Calculated properties

compound	symmetry	system	method	remark	result
CuAu-I ordered InGaAs2	P-4m2	Sn on In's site next to Zn on Ga's site, In and Ga in alternate (001) planes (the real alloy is mostly random), charge 0	r²SCAN	such values missed their lab check; one k-point can split like atoms by about 0.3 eV	initial-state As 3d binding-energy shift from the perfect crystal (one atom 4.5 Å from the defect's centre) 0.37 eV
zinc-blende GaAs	F-43m	interstitial Pt, charge 0	r²SCAN	such values missed their lab check; one k-point can split like atoms by about 0.3 eV	initial-state As 3d binding-energy shift from the perfect crystal (mean over 3 atoms 2.5 Å from the defect's centre) 0.00 eV; initial-state As 3d binding-energy shift from the perfect crystal (one atom 3.6 Å from the defect's centre) 0.02 eV; initial-state As 3d binding-energy shift from the perfect crystal (mean over 3 atoms 3.7 Å from the defect's centre) -0.02 eV; initial-state As 3d binding-energy shift from the perfect crystal (one atom 4.7 Å from the defect's centre) 0.08 eV